DFT results

1. Al-doped rutile TiO₂ with 2 Al replacing Ti and 1 O vacancy per 8 formula units, lowest arrangement found, (110) film strained 50% of the way to the lattice of RuO2, space group Cm, the ideal rutile cell's axes a ≤ b: r²SCAN+rVV10 (remark: not checked against measurements; undoped rutile TiO2 comes out much too soft; includes local shifts around the defects) mean polar displacement of Ti along a 0.037 Å, mean polar displacement of Ti along b 0.037 Å, mean polar displacement of Ti along c 0.063 Å, ionic polarization from formal charges 13.7 μC/cm²
2. Sn-substituted rutile TiO₂ (1 Sn_Ti per 8-f.u. cell), (101) film clamped to the lattice of SnO2, space group P1, the ideal rutile cell's axes: DFT-PBEsol (remark: not checked against measurements; for one orientation of the dopants; undoped rutile TiO2 comes out much too soft; includes local shifts around the defects) mean polar displacement of Ti along a 0.030 Å, mean polar displacement of Ti along b 0.033 Å, mean polar displacement of Ti along c 0.009 Å
3. RP-phase Sr₄Ti₃O₁₀ with 4 Ca_Sr per 2 f.u., lowest arrangement found, stress-free, space group Aea2, the ideal Ruddlesden-Popper cell's axes a ≤ b: DFT-PBEsol (remark: not checked against measurements; the Ruddlesden-Popper cell can't hold tilts that may lower it; includes local shifts around the defects) mean polar displacement of Ti along a 0.053 Å, mean polar displacement of Ti along b 0.053 Å, mean polar displacement of Ti along c 0.000 Å
4. rutile TiO2 with 1 Mg for Ti and 2 Sb for Ti in 8 formula units, lowest arrangement found, stress-free, space group Imm2, the ideal rutile cell's axes a ≤ b: r²SCAN+rVV10 (remark: not checked against measurements; undoped rutile TiO2 comes out much too soft; includes local shifts around the defects) mean polar displacement of Ti along a 0.000 Å, mean polar displacement of Ti along b 0.000 Å, mean polar displacement of Ti along c 0.036 Å
5. Al-doped rutile TiO₂ with 2 Al replacing Ti and 1 O vacancy per 8 formula units, lowest arrangement found, (001) film at -2% biaxial strain, space group Cm, the ideal rutile cell's axes a ≤ b: DFT-PBEsol (remark: not checked against measurements; undoped rutile TiO2 comes out much too soft; includes local shifts around the defects) mean polar displacement of Ti along a 0.035 Å, mean polar displacement of Ti along b 0.035 Å, mean polar displacement of Ti along c 0.048 Å, ionic polarization from formal charges 12.3 μC/cm²
6. a (111) superlattice of perovskite SrTiO3 and BaZrO3, 3 and 1 cation planes in turn, stress-free, space group P1, pseudocubic axes a ≤ b ≤ c: DFT-PBEsol (remark: not checked against measurements; functionals disagree on how polar it is; its symmetry isn't settled; omits the quantum motion that keeps real SrTiO3 non-polar) mean polar displacement of Ti along a 0.028 Å, mean polar displacement of Ti along b 0.034 Å, mean polar displacement of Ti along c 0.030 Å
7. rutile TiO2 with 1 Hf for Ti in 8 formula units, (110) film clamped to the lattice of SnO2, space group Cm, the ideal rutile cell's axes a ≤ b: DFT (LDA) (remark: not checked against measurements; functionals give different space groups; for one orientation of the dopants; undoped rutile TiO2 comes out much too soft; includes local shifts around the defects) mean polar displacement of Ti along a 0.017 Å, mean polar displacement of Ti along b 0.017 Å, mean polar displacement of Ti along c 0.163 Å
8. (Ga, Mo) co-doped rutile TiO₂ with 2 Ga and 1 Mo on Ti sites in 8 formula units, lowest arrangement found, stress-free, space group Imm2, the ideal rutile cell's axes a ≤ b: DFT (LDA) (remark: not checked against measurements; undoped rutile TiO2 comes out much too soft; includes local shifts around the defects) mean polar displacement of Ti along a 0.028 Å, mean polar displacement of Ti along b 0.028 Å, mean polar displacement of Ti along c 0.000 Å
9. Ruddlesden-Popper Sr4Ti3O10, (001) film at +2% biaxial strain, space group Aea2, the ideal Ruddlesden-Popper cell's axes a ≤ b: r²SCAN+rVV10 (remark: not checked against measurements) mean polar displacement of Ti along a 0.086 Å, mean polar displacement of Ti along b 0.086 Å, mean polar displacement of Ti along c 0.000 Å
10. rutile modification of TiO₂, (100) film strained 50% of the way to the lattice of SnO2, space group Pnn2, the ideal rutile cell's axes: DFT (LDA) (remark: not checked against measurements; undoped rutile TiO2 comes out much too soft) mean polar displacement of Ti along a 0.000 Å, mean polar displacement of Ti along b 0.000 Å, mean polar displacement of Ti along c 0.155 Å
11. Er-doped rutile TiO₂ with 2 Er replacing Ti and 1 O vacancy per 12 formula units, lowest arrangement found, stress-free, space group Pm, the ideal rutile cell's axes a ≤ b: r²SCAN+rVV10 (remark: not checked against measurements; the rutile cell can't hold a distortion that may lower it; functionals disagree on whether it's polar; its symmetry isn't settled; undoped rutile TiO2 comes out much too soft; includes local shifts around the defects) mean polar displacement of Ti along a 0.042 Å, mean polar displacement of Ti along b 0.042 Å, mean polar displacement of Ti along c 0.020 Å
12. (Al, Ta) co-doped rutile TiO₂ with 1 Al and 1 Ta on Ti sites in 8 formula units, lowest arrangement found, (110) film at -2% biaxial strain, space group Cm, the ideal rutile cell's axes a ≤ b: DFT-PBEsol (remark: not checked against measurements; for one orientation of the dopants; undoped rutile TiO2 comes out much too soft; includes local shifts around the defects) mean polar displacement of Ti along a 0.024 Å, mean polar displacement of Ti along b 0.024 Å, mean polar displacement of Ti along c 0.025 Å
13. Ca-substituted perovskite SrTiO₃ (4 Ca on Sr sites per 8 formula units), one quasi-random cell, (001) film clamped to the lattice of SrVO3, space group Pm, pseudocubic axes a ≤ b: r²SCAN+rVV10 (remark: not checked against measurements; the perovskite cell's tilts and polarity may come from its cation order; for one orientation of the dopants; omits the quantum motion that keeps real SrTiO3 non-polar; includes local shifts around the defects) mean polar displacement of Ti along a 0.000 Å, mean polar displacement of Ti along b 0.006 Å, mean polar displacement of Ti along c 0.113 Å
14. perovskite (CaTiO₃)_8 containing 1 Ti-site Al and 1 O-site F, lowest arrangement found, stress-free, space group P1, pseudocubic axes a ≤ b ≤ c: DFT-PBEsol (remark: not checked against measurements; includes local shifts around the defects) mean polar displacement of Ti along a 0.006 Å, mean polar displacement of Ti along b 0.008 Å, mean polar displacement of Ti along c 0.057 Å
15. anatase-type TiO₂ containing 2 interstitial H and 2 Ti-site Y for every 8 formula units, lowest arrangement found, stress-free, space group P1, the ideal anatase cell's axes a ≤ b: DFT (LDA) (remark: not checked against measurements; the anatase cell is partly reconstructed; includes local shifts around the defects) mean polar displacement of Ti along a 0.013 Å, mean polar displacement of Ti along b 0.015 Å, mean polar displacement of Ti along c 0.052 Å, ionic polarization from formal charges 7.9 μC/cm²
16. defective SrTiO₃ in the perovskite structure with 1 Sr vacancy and 1 Ti-site W per 4 f.u., lowest arrangement found, stress-free, space group P1, pseudocubic axes a ≤ b ≤ c: DFT-PBEsol (remark: not checked against measurements; omits the quantum motion that keeps real SrTiO3 non-polar; includes local shifts around the defects) mean polar displacement of Ti along a 0.019 Å, mean polar displacement of Ti along b 0.062 Å, mean polar displacement of Ti along c 0.127 Å
17. anatase-type TiO₂ containing 1 interstitial Li and 1 Ti-site In for every 8 formula units, lowest arrangement found, stress-free, space group Cm, the ideal anatase cell's axes a ≤ b: DFT (LDA) (remark: not checked against measurements; includes local shifts around the defects) mean polar displacement of Ti along a 0.011 Å, mean polar displacement of Ti along b 0.000 Å, mean polar displacement of Ti along c 0.009 Å, ionic polarization from formal charges 4.5 μC/cm²
18. rutile TiO2 with 1 Al for Ti and 1 interstitial H in 8 formula units, lowest arrangement found, (001) film at -2% biaxial strain, space group P1, the ideal rutile cell's axes a ≤ b: DFT-PBEsol (remark: not checked against measurements; undoped rutile TiO2 comes out much too soft; includes local shifts around the defects) mean polar displacement of Ti along a 0.029 Å, mean polar displacement of Ti along b 0.011 Å, mean polar displacement of Ti along c 0.048 Å, ionic polarization from formal charges 9.4 μC/cm²
19. Te-substituted rutile TiO₂ (1 Te_Ti per 16-f.u. cell), stress-free, space group Cm, the ideal rutile cell's axes a ≤ b: DFT-PBEsol (remark: not checked against measurements; functionals disagree on how polar it is; undoped rutile TiO2 comes out much too soft; includes local shifts around the defects) mean polar displacement of Ti along a 0.015 Å, mean polar displacement of Ti along b 0.015 Å, mean polar displacement of Ti along c 0.042 Å
20. rutile-based superlattice of TiO₂ and SnO₂ layered parallel to the (110) plane, 1 and 1 cation planes in turn, stress-free, space group Pm, the ideal rutile cell's axes a ≤ b: r²SCAN+rVV10 (remark: not checked against measurements; undoped rutile TiO2 comes out much too soft) mean polar displacement of Ti along a 0.124 Å, mean polar displacement of Ti along b 0.124 Å, mean polar displacement of Ti along c 0.043 Å
21. defective BaTiO₃ in the perovskite structure with 1 O vacancy and 1 Ti-site Ba per 8 f.u., lowest arrangement found, stress-free, space group Cm, pseudocubic axes a ≤ b ≤ c: r²SCAN+rVV10 (remark: not checked against measurements; an anion lies between two sites, so this means little; includes local shifts around the defects) mean polar displacement of Ti along a 0.023 Å, mean polar displacement of Ti along b 0.065 Å, mean polar displacement of Ti along c 0.307 Å
22. rutile TiO2, (101) film strained 25% of the way to the lattice of MoO2, space group P1, the ideal rutile cell's axes: DFT-PBEsol (remark: not checked against measurements; its symmetry isn't settled; undoped rutile TiO2 comes out much too soft) mean polar displacement of Ti along a 0.000 Å, mean polar displacement of Ti along b 0.000 Å, mean polar displacement of Ti along c 0.000 Å, ionic polarization from formal charges 0.1 μC/cm²
23. rutile-type TiO₂ with 2 Ga on the Ti sublattice and 2 Cl on the O sublattice per 8-formula-unit cell, lowest arrangement found, stress-free, space group Cm, the ideal rutile cell's axes a ≤ b: DFT-PBEsol (remark: not checked against measurements; undoped rutile TiO2 comes out much too soft; includes local shifts around the defects) mean polar displacement of Ti along a 0.072 Å, mean polar displacement of Ti along b 0.072 Å, mean polar displacement of Ti along c 0.050 Å
24. Sn-substituted perovskite CaTiO₃ (2 Sn on Ti sites per 8 formula units), one quasi-random cell, stress-free, space group P21, pseudocubic axes a ≤ b ≤ c: r²SCAN+rVV10 (remark: not checked against measurements; includes local shifts around the defects) mean polar displacement of Ti along a 0.006 Å, mean polar displacement of Ti along b 0.000 Å, mean polar displacement of Ti along c 0.000 Å, ionic polarization from formal charges 0.4 μC/cm²
25. anatase TiO₂ supercell of 16 formula units with 1 Mg substituting for Ti and 2 F for O, lowest arrangement found, stress-free, space group C2, the ideal anatase cell's axes a ≤ b: r²SCAN+rVV10 (remark: not checked against measurements; includes local shifts around the defects) mean polar displacement of Ti along a 0.009 Å, mean polar displacement of Ti along b 0.009 Å, mean polar displacement of Ti along c 0.000 Å, ionic polarization from formal charges 2.4 μC/cm²
26. rutile TiO2 with 1 Sc for Ti and 1 F for O in 16 formula units, lowest arrangement found, stress-free, space group Cm, the ideal rutile cell's axes a ≤ b: DFT (LDA) (remark: not checked against measurements; functionals disagree on how polar it is; undoped rutile TiO2 comes out much too soft; includes local shifts around the defects) mean polar displacement of Ti along a 0.007 Å, mean polar displacement of Ti along b 0.007 Å, mean polar displacement of Ti along c 0.015 Å
27. Sc-doped rutile TiO₂ with 2 Sc replacing Ti and 1 O vacancy per 8 formula units, lowest arrangement found, (110) film clamped to the lattice of MoO2, space group Cm, the ideal rutile cell's axes a ≤ b: DFT-PBEsol (remark: not checked against measurements; for one orientation of the dopants; undoped rutile TiO2 comes out much too soft; includes local shifts around the defects) mean polar displacement of Ti along a 0.066 Å, mean polar displacement of Ti along b 0.108 Å, mean polar displacement of Ti along c 0.000 Å, ionic polarization from formal charges 4.4 μC/cm²
28. rutile TiO2 with 1 Lu for Ti and 1 interstitial H in 8 formula units, lowest arrangement found, stress-free, space group P1, the ideal rutile cell's axes a ≤ b: r²SCAN+rVV10 (remark: not checked against measurements; undoped rutile TiO2 comes out much too soft; includes local shifts around the defects) mean polar displacement of Ti along a 0.069 Å, mean polar displacement of Ti along b 0.033 Å, mean polar displacement of Ti along c 0.008 Å, ionic polarization from formal charges 13.5 μC/cm²
29. coherent, periodic (001) multilayer of perovskite-phase SrTiO₃ and BaTiO₃, 1 and 3 cation planes in turn, stress-free, space group Cm, pseudocubic axes a ≤ b: DFT-PBEsol (remark: not checked against measurements; omits the quantum motion that keeps real SrTiO3 non-polar) mean polar displacement of Ti along a 0.089 Å, mean polar displacement of Ti along b 0.089 Å, mean polar displacement of Ti along c 0.094 Å
30. anatase TiO₂ supercell of 8 formula units with 1 Al substituting for Ti and 1 Cl for O, lowest arrangement found, stress-free, space group P1, the ideal anatase cell's axes a ≤ b: r²SCAN+rVV10 (remark: not checked against measurements; includes local shifts around the defects) mean polar displacement of Ti along a 0.042 Å, mean polar displacement of Ti along b 0.023 Å, mean polar displacement of Ti along c 0.053 Å
31. Al-doped rutile TiO₂ with 2 Al replacing Ti and 1 O vacancy per 16 formula units, lowest arrangement found, (001) film at +2% biaxial strain, space group Cm, the ideal rutile cell's axes a ≤ b: r²SCAN+rVV10 (remark: not checked against measurements; the rutile cell can't hold a distortion that may lower it; undoped rutile TiO2 comes out much too soft; includes local shifts around the defects) mean polar displacement of Ti along a 0.022 Å, mean polar displacement of Ti along b 0.022 Å, mean polar displacement of Ti along c 0.019 Å
32. Zr-substituted perovskite SrTiO₃ (1 Zr on Ti sites per 4 formula units), (001) film at -3% biaxial strain, space group P4, pseudocubic axes a ≤ b: r²SCAN+rVV10 (remark: not checked against measurements; for one orientation of the dopants; omits the quantum motion that keeps real SrTiO3 non-polar; includes local shifts around the defects) mean polar displacement of Ti along a 0.000 Å, mean polar displacement of Ti along b 0.000 Å, mean polar displacement of Ti along c 0.122 Å